First-principles data

r2SCAN + T-matrix and Boltzmann transport gives Mo on a lattice site in c-elemental silicon (charge -1, 1 unpaired electron, no free-carrier scattering, 1e20 defects/cm³, 300 K, relaxation-time approximation) (remark: this method missed its lab check on dopants that give free carriers; leaves out scattering by the defect's spin or reorientation; sensitive to a small gap between the defect's levels) a phonon frequency (below which 50% of the heat is carried) of 1.5 THz and a phonon mean free path (below which 50% of the heat is carried) of 1200 nm.
PBEsol (partly with r2SCAN force constants) + T-matrix and Boltzmann transport gives interstitial F in monoclinic hafnium(IV) oxide (space group P2$_{1}$/c, #14) (charge -1, no free-carrier scattering, 1e20 defects/cm³, 300 K, relaxation-time approximation) (remark: the same calculation in r2SCAN missed its lab check on dopants that give free carriers; the defect's scattering is probably a little low; the host's anharmonic force constants fit less well than usual) a phonon frequency (below which 50% of the heat is carried) of 2.2 THz and a phonon mean free path (below which 50% of the heat is carried) of 35 nm.
HSE06 (partly with r2SCAN force constants) + T-matrix and Boltzmann transport predicts that Sr on Ga's site in beta-Ga2O3 (space group C2/m) (octahedral Ga site, charge -1, no free-carrier scattering, 1e20 defects/cm³, 300 K, relaxation-time approximation) (remark: the same calculation in r2SCAN missed its lab check on dopants that give free carriers; the defect's scattering is probably a little low) has a phonon frequency (below which 50% of the heat is carried) of 2.0 THz and a phonon mean free path (below which 50% of the heat is carried) of 59 nm.
HSE06 (partly with r2SCAN force constants) + T-matrix and Boltzmann transport gives Mn at the Ga position in ZnInGaO$_{4}$ (IGZO) (space group R3m, #160) (ordered model, neutral, 4 unpaired electrons, 1e20 defects/cm³, 300 K, relaxation-time approximation) (remark: the same calculation in r2SCAN missed its lab check; leaves out scattering by the defect's spin or reorientation; the real, disordered material conducts heat much less well) a phonon frequency (below which 50% of the heat is carried) of 1.9 THz and a phonon mean free path (below which 50% of the heat is carried) of 150 nm.
HSE06 (partly with r2SCAN force constants) + T-matrix and Boltzmann transport gives Te on C's site in C (space group Fd-3m) (charge +1, 1 unpaired electron, no free-carrier scattering, 1e20 defects/cm³, 300 K, relaxation-time approximation) (remark: the same calculation in r2SCAN missed its lab check on dopants that give free carriers; leaves out scattering by the defect's spin or reorientation; from a small supercell, whose images affect the defect strongly) a phonon frequency (below which 50% of the heat is carried) of 14 THz and a phonon mean free path (below which 50% of the heat is carried) of 77 nm.
r2SCAN + T-matrix and Boltzmann transport predicts that interstitial Cl in zinc-blende boron monoarsenide (charge +1, no free-carrier scattering, 1e20 defects/cm³, 300 K, relaxation-time approximation) (remark: this method missed its lab check on dopants that give free carriers; rough, as an atom is too loosely held to be harmonic) has a phonon frequency (below which 50% of the heat is carried) of 3.1 THz and a phonon mean free path (below which 50% of the heat is carried) of 290 nm.
r2SCAN + T-matrix and Boltzmann transport predicts that interstitial W in zinc-blende boron monophosphide (space group F$\bar{4}$3m, #216) (neutral, 1e20 defects/cm³, 300 K, relaxation-time approximation) (remark: this method missed its lab check; rough, as a distortion around the defect is nearly unstable; its structure depends on the supercell's size) has a phonon frequency (below which 50% of the heat is carried) of 6.6 THz and a phonon mean free path (below which 50% of the heat is carried) of 25 nm.
HSE06 (partly with r2SCAN force constants) + T-matrix and Boltzmann transport gives interstitial Pt in zinc-blende GeSi (space group F-43m) (ordered model, neutral, 1e20 defects/cm³, 300 K, relaxation-time approximation) (remark: the same calculation in r2SCAN missed its lab check; may not be converged in the phonon mesh; from a small supercell, whose images affect the defect strongly; the real, disordered material conducts heat much less well; rough, as an atom is too loosely held to be harmonic) a phonon frequency (below which 50% of the heat is carried) of 1.5 THz and a phonon mean free path (below which 50% of the heat is carried) of 150 nm.